Calculated properties

Crystal & System & Theory & Widest Cl–La–S angle [°] \\
\hline
gaseous LaCl3(SMe2)⁺ & doublet, cation of: trichloro(dimethyl sulfide)lanthanum & ωB97X-D3(BJ) & 73 \\